First-principles data

* Si2N2O [Cmc21], at 8 GPa: PET-OMAD-S (machine-learned potential) compression modulus 81 GPa